Computed values

BN (space group F-43m), S on N's site, charge +1 / HSE06 / S–B distance to the 4 nearest B neighbors: 1.77 Å / stretching force constant between sulfur and each of its 4 nearest boron atoms: 18.5 eV/Å²